Calculated properties

[r2SCAN] LiNd₂S₃ (Immm, no. 71): modulus of rigidity = 39 GPa, Young's modulus E = 98 GPa
[r2SCAN] HfPdAu₂ (Pmmn, no. 59): bulk modulus B0 = 175 GPa
[G₀W₀@r²SCAN] Sc₂Ti₂O₇ (C2/m, no. 12): G0W0 Fermi surface complexity factor for electrons = 1.8, electron effective mass m* from single-shot GW along the axis of smallest mass = 2.57 mₑ, G₀W₀ conduction-band effective mass in the heavy-mass direction = 8.32 mₑ, assured n-type complexity factor calculated with G0W0 = 1.8, assured G0W0 electron DOS effective mass = 4.99 mₑ
[r²SCAN+rVV10 with independent particles and HSE06's gap, at long wavelengths] SrAg2SiSe4 (I222): IPA birefringence Δn(0) in the static limit = 0.213, static refractive index in the independent-particle approximation = 2.60
[HSE06] defect chalcopyrite ZnGa2S4 (I-4): calculated minimum direct band gap = 3.55 eV
[r2SCAN] InGeO₂ (R3̄m, no. 166): bulk modulus B0 = 122 GPa
[Boltzmann equation in the hybrid HSE06] InP, temperature: 300: average lattice thermal conductivity at room temperature (HSE06) = 81.64 W/mK, HSE06 Boltzmann-transport lattice thermal conductivity κl along the poorest-conducting direction at room temperature = 81.64 W/mK, max/min LTC anisotropy at room temperature (DFT-HSE06 + BTE) = 1.00, mode-averaged phonon linewidth normalized by frequency at room temperature with the HSE06 hybrid functional = 0.3 %, fractional contribution of the wave-like channel to κph at room temperature (BTE, HSE06 force constants) = 0.52 %; vs experiment: thermal conductivity 70 W/(m K) (zincblende, 298 K)
[r²SCAN with the gap of HSE06, with independent particles] cubic BAs (F-43m): highest principal refractive index n_max (1310 nm) = 2.94